Computed values

We ran DFT (r2SCAN) on the (100) surface of BaMg2As2 (I4/mmm) (17.2 Å film) and found that its γ$_{surf}$ is 0.96 J m-2.
When CsRbO$_{2}$Cl (Cm, monoclinic) is calculated with DFT-PBEsol, the near-Fermi-level density of states (DOS, window half-width ≈ 0.2 eV) is 1.819 states/eV per atom.